Calculated properties

Within r2SCAN, LaPtF7 in P21/c is found to have a pressure derivative of the band gap of 27.0 meV/GPa, a calculated ∂Eg/∂(ln V) of -1.02 eV, a calculated slope of the minimum direct gap vs. ln(V/V0) of -1.03 eV and a modulus of hydrostatic compression of 37.6 GPa.